Calculated properties

vacuum-separated HfO2 (010) slab containing 6 cation planes and constructed from the non-centrosymmetric orthorhombic structure (space group Pca2_1), polar axis along c, in-plane lattice parameters relaxed, areas refer to the as-cut cell, clean surfaces | HSE06 on r2SCAN+rVV10 geometries (remark: not checked against measurements) | surface energy per unit area (mean of both faces): 1.91 J m⁻² | relative energy with the bulk monoclinic (P21/c) phase set to zero: 594.7 meV per cation | energy of the parent bulk crystal relative to the bulk monoclinic (P21/c) phase: 72.4 meV per cation | magnitude of the vacuum potential step across the slab: 0.00 eV
a free-standing (100) film of 6 cation layers cut from monoclinic (P21/c) ZrO2, with 1 HF taken up on each face per 28 Å² cell | LDA on r2SCAN+rVV10 geometries (remark: not checked against measurements) | surface energy per unit area (mean of both faces, relative to the crystal and free HF at 0 K): 0.42 J m⁻² | excess energy over the bulk monoclinic (P21/c) polymorph and free HF molecules at 0 K: 120.4 meV per cation | ΔE_ads per HF vs. the bare slab (exothermic if negative): -2.420 eV
vacuum-separated Hf0.5Zr0.5O2 (111) slab containing 5 cation planes and constructed from the non-centrosymmetric orthorhombic structure (space group Pca2_1), polar direction c, Hf/Zr/Hf/Zr plane sequence, per 45 Å² cell the positive face gains 1 F⁻ and the negative face has as many O replaced with F | PBEsol on r2SCAN+rVV10 geometries (remark: not checked against measurements) | surface energy per unit area (mean of both faces, relative to the crystal and free HF and H2O at 0 K): 0.81 J m⁻² | relative energy (references: monoclinic P21/c bulk, free HF and free H2O, 0 K): 284.6 meV per cation | energy of the parent bulk crystal relative to the bulk monoclinic (P21/c) phase: 55.2 meV per cation | energy change ΔE on adding charges to the faces of the bare film by uptake of HF and loss of H2O (per pair, negative when favoured): -3.062 eV | vacuum level step across the film (positive-polarization side minus negative-polarization side): 0.44 eV